Calculated properties

GGA-PBE run on ZnCd2MgTe4 (space group Cm, monoclinic) finished: mean electron effective mass = 0.09 electron masses
r2SCAN meta-GGA run on rock-salt SrO (space group Fm-3m, cubic) finished: mean electron effective mass = 0.52 electron masses [experiment: electron mass = 0.77 m_e (polaron, Hall mobility)]